Simulation summary

LAK on r²SCAN geometries run on amorphous In-Zn oxide (In:Zn = 1:2), O atom (bonded to 4 In at 2.15 to 2.20 Å), defect-free, quenched sample 4 (remark: such values missed their lab check; a learned potential made the glass) finished: ¹⁷O quadrupole coupling C_Q (eQV_zz/h) = -0.42 MHz